First-principles data

β-Ga2O3 in C2/m, interstitial C, net spin 1 μB at charge +1 and 0 μB at charge 0, in a metastable form at charge +1
functional: r2SCAN
remark: one charge is never the lowest (negative U); the host also self-traps holes; from an extrapolated curve; such barriers missed their lab check, and real ones can be far lower
classical hole capture barrier at charge 0 from the configuration coordinate diagram: 0.27 eV

ferroelectric orthorhombic HfO₂, Lu incorporated on the Hf sublattice, net magnetization 2 μB (q = +1), 1 μB (q = 0)
functional: DD-r²SCAN
remark: the same atoms are lower as another defect; from an extrapolated curve; such barriers missed their lab check, and real ones can be far lower
classical hole capture barrier at charge 0 from the configuration coordinate diagram: 0.02 eV
non-radiative hole-capture barrier by Marcus theory, starting from charge state 0: 0.03 eV

4H-CSi, Si-on-C antisite, quasi-cubic C site, spin moment 1 μB in charge state +1 and 0 μB in charge state 0
functional: DD-r²SCAN
remark: from an extrapolated curve; such barriers missed their lab check, and real ones can be far lower
classical hole capture barrier at charge 0 from the configuration coordinate diagram: 0.01 eV

zinc-blende GeSi in F4̄3m, defect pair of F in an interstitial position and a Si vacancy, ordered alloy, total magnetic moment 1 μB for q = 0 and 2 μB for q = -1
functional: DD-r²SCAN
remark: the same atoms are lower as another defect; the spin is unsure; the carrier changes its orbital on the way; from an extrapolated curve; such barriers missed their lab check, and real ones can be far lower
classical electron-capture energy barrier from the crossing of the configuration-coordinate curves, initial charge 0: 0.38 eV
classical hole capture barrier at charge -1 from the configuration coordinate diagram: 0.44 eV